Calculated properties

Formula; Symmetry; System; Method; Result
alpha-V2O5; Pmmn; P substituting for O (2-fold site), 1 in 20; r2SCAN; "cell length a 3.576 angstrom; unit cell dimension b 11.86 angstrom; c 4.261 angstrom; average nearest-neighbor distance at the 2-coordinate dopant site 2.368 angstrom; ΔV/V (per-atom volumes) 2.823 %"
orthorhombic lanthanum copper oxide; -; substitutional In impurity at the Cu site (In_{Cu}), site fraction 1/4; r2SCAN; "cell length a 5.488 angstrom; unit cell dimension b 12.92 angstrom; c 5.705 angstrom; average nearest-neighbor distance at the 4-coordinate dopant site 2.082 angstrom; ΔV/V (per-atom volumes) 6.174 %"
In2Al5P4As3; R3m; -; r2SCAN; "cell length a 4.010 angstrom; c 69.22 angstrom"
pentavanadium octasulfide; C2/m; substitutional Li impurity at the vanadium site (Li_{V}) (site 1 of 3), site fraction 1/10; r2SCAN; "cell length a 11.62 angstrom; unit cell dimension b 6.793 angstrom; c 8.139 angstrom; average nearest-neighbor distance at the 6-coordinate dopant site 2.526 angstrom; ΔV/V (per-atom volumes) 4.457 %"
ZnInNO; Pmc21; -; r2SCAN; "cell length a 3.453 angstrom; unit cell dimension b 5.810 angstrom; c 5.452 angstrom"
Mn5Si3-type Y5Si3; -; substitutional Pd impurity at the Y site (Pd_{Y}) (15-fold site), site fraction 1/20; PBEsol; "cell length a 8.320 angstrom; c 6.297 angstrom; average nearest-neighbor distance at the 15-coordinate dopant site 3.432 angstrom; ΔV/V (per-atom volumes) -1.693 %"
Ag14GaGe; Amm2; -; r2SCAN; "cell length a 9.394 angstrom; unit cell dimension b 5.883 angstrom; c 9.996 angstrom"
BaMgAgGe2; I-4m2; Zn substituting for Ge, 1 in 18; r2SCAN; "cell length a 4.574 angstrom; c 11.31 angstrom; average nearest-neighbor distance at the 5-coordinate dopant site 2.717 angstrom; ΔV/V (per-atom volumes) 0.142 %"
Na2PdS2; Cmc21; Pb substituting for Na (7-fold site), 1 in 12; r2SCAN; "cell length a 3.572 angstrom; unit cell dimension b 10.35 angstrom; c 11.01 angstrom; average nearest-neighbor distance at the 7-coordinate dopant site 2.985 angstrom; ΔV/V (per-atom volumes) 2.042 %"
Pd3Sn4; R-3m; -; r2SCAN; "cell length a 4.277 angstrom; c 28.10 angstrom; density 8.885 g/cm^3; average nearest-neighbor distance 2.719 angstrom; smallest interatomic separation 2.678 angstrom"
cobaltous sulfide; P-3m1; -; r2SCAN; "cell length a 3.298 angstrom; c 5.232 angstrom"
MgNi2P2; I4/mmm; substitutional Al impurity at the Ni site (Al_{Ni}), site fraction 1/10; r2SCAN; "cell length a 3.822 angstrom; c 9.160 angstrom; average nearest-neighbor distance at the 4-coordinate dopant site 2.354 angstrom; ΔV/V (per-atom volumes) 2.096 %"
Ba2RuO2Se2; C2/m; substitutional As impurity at the Se site (As_{Se}), with 25% arsenic; r2SCAN; "cell length a 12.23 angstrom; unit cell dimension b 4.101 angstrom; c 7.300 angstrom; ΔV/V (per-atom volumes) 1.718 %"
YSc2N3; Cmcm; substitutional P impurity at the N site (P_{N}) (next to 2 Sc and 3 Y), site fraction 1/18; HSE06; "cell length a 11.65 angstrom; unit cell dimension b 6.505 angstrom; c 4.783 angstrom; average nearest-neighbor distance at the 5-coordinate dopant site 2.520 angstrom; ΔV/V (per-atom volumes) 3.882 %"
HfZrW2C4; C2/m; -; r2SCAN; "cell length a 10.57 angstrom; unit cell dimension b 3.176 angstrom; c 5.504 angstrom"
Co11Cu3; P-6m2; substitutional Au impurity at the Co site (Au_{Co}) (site 1 of 6), with 3.03% gold; PBEsol; "cell length a 2.476 angstrom; c 28.37 angstrom; average nearest-neighbor distance at the 12-coordinate dopant site 2.520 angstrom; ΔV/V (per-atom volumes) 1.811 %"
In5Al2Sb7; Imm2; Si substituting for Sb (site 3 of 4), 1 in 14; r2SCAN; "cell length a 4.521 angstrom; unit cell dimension b 31.77 angstrom; c 6.394 angstrom; average nearest-neighbor distance at the 4-coordinate dopant site 2.588 angstrom; ΔV/V (per-atom volumes) -1.809 %"
ordered Sc2Se0.5Te2.5; C2/m; substitutional Bi impurity at the Se site (Bi_{Se}), site fraction 1/4; r2SCAN; "cell length a 17.86 angstrom; unit cell dimension b 4.081 angstrom; c 8.307 angstrom; average nearest-neighbor distance at the 6-coordinate dopant site 2.960 angstrom; ΔV/V (per-atom volumes) 1.227 %"
ZrWMo2S8; P3m1; -; r2SCAN+rVV10; "cell length a 3.264 angstrom; c 24.81 angstrom"
Pd3Au2Al; Cmmm; substitutional Zn impurity at the Pd site (Zn_{Pd}) (13-fold site), with 16.7% zinc; r2SCAN; "cell length a 4.076 angstrom; unit cell dimension b 12.05 angstrom; c 7.589 angstrom; average nearest-neighbor distance at the 13-coordinate dopant site 2.872 angstrom; ΔV/V (per-atom volumes) 0.054 %"
Na6S2O9; I4/mmm; -; HSE06; "cell length a 6.827 angstrom; c 9.655 angstrom"
Sc3In2GaN6; Pm; substitutional Zr impurity at the Sc site (Zr_{Sc}) (site 3 of 3), site fraction 1/12; r2SCAN; "cell length a 4.566 angstrom; unit cell dimension b 4.540 angstrom; c 7.103 angstrom; average nearest-neighbor distance at the 6-coordinate dopant site 2.242 angstrom; ΔV/V (per-atom volumes) 0.530 %"
Ti4Mo2Si5; C2/c; As substituting for Si (next to 4 Mo, 2 Si and 4 Ti), 1 in 20; r2SCAN; "cell length a 9.219 angstrom; unit cell dimension b 16.48 angstrom; c 5.030 angstrom; average nearest-neighbor distance at the 10-coordinate dopant site 2.688 angstrom; ΔV/V (per-atom volumes) 0.380 %"
dimagnesium silicate; Cmc21; substitutional H impurity at the O site (H_{O}) (site 1 of 4), site fraction 1/24; HSE06; "cell length a 2.796 angstrom; unit cell dimension b 9.341 angstrom; c 9.373 angstrom; average nearest-neighbor distance at the 4-coordinate dopant site 2.007 angstrom; ΔV/V (per-atom volumes) 1.131 %"
La5Ge2Te; Fmmm; -; r2SCAN; "cell length a 11.82 angstrom; unit cell dimension b 11.82 angstrom; c 14.06 angstrom"
HfSn3S6Se2; C2/m; substitutional As impurity at the S site (As_{S}) (next to 3 Sn), site fraction 1/12; r2SCAN; "cell length a 12.89 angstrom; unit cell dimension b 7.652 angstrom; c 7.368 angstrom; average nearest-neighbor distance at the 3-coordinate dopant site 2.691 angstrom; ΔV/V (per-atom volumes) 1.577 %"
Cd3Hg3S2Te4; Pm; -; r2SCAN; "cell length a 7.764 angstrom; unit cell dimension b 4.491 angstrom; c 11.02 angstrom"
TaRh; P4/nmm; substitutional Mo impurity at the Ta site (Mo_{Ta}), site fraction 1/16; r2SCAN; "cell length a 3.256 angstrom; c 6.017 angstrom; average nearest-neighbor distance at the 14-coordinate dopant site 2.934 angstrom; ΔV/V (per-atom volumes) -0.418 %"
ZrCo5; F-43m; -; r2SCAN; cell length a 6.715 angstrom
rhombohedral BiAlO3; -; substitutional Cr impurity at the Bi site (Cr_{Bi}), site fraction 1/8; r2SCAN; "cell length a 5.331 angstrom; c 13.27 angstrom; average nearest-neighbor distance at the 6-coordinate dopant site 2.136 angstrom; ΔV/V (per-atom volumes) -1.804 %"
Al5As3Sb2; Cm; Sn substituting for Sb (site 1 of 2), 1 in 6; r2SCAN; "cell length a 13.82 angstrom; unit cell dimension b 4.101 angstrom; c 10.26 angstrom; average nearest-neighbor distance at the 4-coordinate dopant site 2.638 angstrom; ΔV/V (per-atom volumes) 0.047 %"
c-Zr3N4; I-43d; Y substituting for Zr, 1 in 12; r2SCAN; "cell length a 6.803 angstrom; average nearest-neighbor distance at the 8-coordinate dopant site 2.427 angstrom; ΔV/V (per-atom volumes) 1.200 %"